First-principles data

Task: estimate the r2SCAN result for an O atom (bonded to 4 In; 2.44 Å from the defect) at an O vacancy holding two H (charge 0; as two H on metals; the missing O was bonded to 3 In; nearest metals In at 2.0 Å, In at 2.3 Å, In at 2.5 Å, Zn at 2.9 Å and In at 3.4 Å) in amorphous ternary oxide containing indium and zinc in a mole ratio of 5 to 1 (remark: not checked against measurements; a learned potential made the glass; with the core hole its sign may differ).
Answer: O 1s binding energy shift without final-state effects, relative to the O average in the defect-free film 0.37 eV and defect-induced initial-state shift in the O 1s binding energy of the same atom -0.10 eV

Task: estimate the HSE06 on r²SCAN geometries result for an O atom (neighbours Ga at 2.02 Å (which has 5 O), In at 2.08 Å (5 O), In at 2.10 Å (5 O), Zn at 2.40 Å (5 O); 2.55 Å from the defect) at an O vacancy with one H 2.2 Å away (charge -1; as H on metal; the missing O was bonded to 1 In, 1 Ga and 1 Zn; the metals nearest to the vacant site are In at 1.6 Å, Ga at 1.7 Å, Zn at 2.5 Å, Zn at 2.7 Å and Ga at 3.7 Å) in non-crystalline InGaZnO<sub>4</sub> (remark: such values missed their lab check; a learned potential made the glass; metals trap two of the electrons, and in HSE06 such forms are almost never as stable as charge +1).
Answer: ¹⁷O NMR quadrupolar coupling parameter C_Q 4.21 MHz and quadrupolar asymmetry 0.04

Task: estimate the transition-state theory on r²SCAN+rVV10 result for the etch step (*Si)SiBr3 + Br(g) → *Si• + SiBr4(g) (Br• breaking the last Si-Si back bond; once the site has reacted with 2 HBr) on silicon (100)-(2×1) with a single hydrogen on each dimer atom (1.18 nm² surface cell) (remark: this method missed its lab check on barriers; a barrierless path may exist; semilocal DFT tends to lower or remove radicals' barriers; the path was followed in a higher electronic state).
Answer: log10 of the rate constant (s⁻¹) from the adsorbed state at 25 °C 1.1, log10 of the rate constant (s⁻¹) from the adsorbed state at 250 °C 5.9 and log10 of the rate constant (s⁻¹) from the adsorbed state at 600 °C 8.4

Task: estimate the PBEsol on HSE06 geometries result for the complex formed by a substitutional F impurity at the O site and a substitutional Li impurity at the Ga site in monoclinic Ga<sub>2</sub>O<sub>3</sub> (charge +1, spin 1, on the Ga site with 4 O at a mean 1.84 Å and the O site with 3 Ga at a mean 1.91 Å, about Cs symmetry).
Answer: integrated spin density summed over all F sites 0.00 electrons, integrated spin density summed over all Ga sites -0.03 electrons, integrated spin density summed over all Li sites 0.00 electrons and integrated spin density summed over all O sites 2.04 electrons

Task: estimate the HSE06 (relaxed in HSE06) result for an H at an O vacancy site in amorphous In Al oxide with In and Al in the atomic ratio 2:1 (remark: a learned potential made the glass; not checked against measurements; the RPA puts such levels lower in energy; some of its traps are shallow in r2SCAN, and may ionise in a larger cell; at some sites another trap is over 1 eV lower).
Answer: standard deviation of the (+1/-1) charge transition level over sites 0.37 eV and standard deviation over sites of the transition level ε(+1/-1), including any exothermic hop at each charge 0.36 eV

Q: What does r²SCAN ΔSCF give for a Ga atom (neighbours O at 1.85, 1.86 and 1.88 Å; H at 1.55 Å; nearest metal Ga at 2.75 Å; 1.55 Å from the defect) at interstitial H (charge -1; as H on metal; nearest metals Ga at 1.5 Å, Ga at 2.5 Å, Ga at 2.8 Å, Ga at 2.9 Å and Ga at 2.9 Å) in amorphous ternary oxide containing gallium and zinc in a mole ratio of 5 to 1 (remark: not checked against measurements; a learned potential made the glass; usually not the lowest form at this charge; includes a lasting rearrangement of the glass; without the cell's charged background, about 0.2 eV higher per unit of positive charge)?
A: The E<sub>B</sub>(Ga 2p) − ⟨E<sub>B</sub>(Ga 2p, defect-free film)⟩ is -0.31 eV.

Q: What does transition-state theory with Eckart tunneling on ωB97M-V//ωB97X-D3(BJ) give for the gas-phase silylation reaction InF<sub>3</sub> + Si<sub>2</sub>Cl<sub>6</sub> → In(SiCl<sub>3</sub>)F<sub>2</sub> + SiCl<sub>3</sub>F (remark: not checked against measurements)?
A: The log₁₀ of the second-order rate constant (cm³ molecule⁻¹ s⁻¹) in the infinite-pressure limit at 100 °C is -15.3, the log₁₀ of the second-order rate constant (cm³ molecule⁻¹ s⁻¹) in the infinite-pressure limit at 200 °C is -15.2, the log₁₀ of the second-order rate constant (cm³ molecule⁻¹ s⁻¹) in the infinite-pressure limit at 300 °C is -15.1 and the log₁₀ of the second-order rate constant (cm³ molecule⁻¹ s⁻¹) in the infinite-pressure limit at 400 °C is -15.0.

Q: What does r²SCAN+rVV10//rev-vdW-DF2 give for Cl abstraction by adsorbed Al(CH<sub>3</sub>CH(CH<sub>2</sub>)CH<sub>3</sub>)3 from CuCl* on Al/Cu-terminated η2-CuAl(001) (lattice axes ordered b < c < a), forming Al(CH<sub>3</sub>CH(CH<sub>2</sub>)CH<sub>3</sub>)3Cl* and Cu* (remark: the same calculation in rev-vdW-DF2 missed its lab check; a pose with a barely broken bond is lower; only an estimate, as no saddle converged)?
A: The activation barrier from reactants adsorbed at infinite separation is 1.67 eV.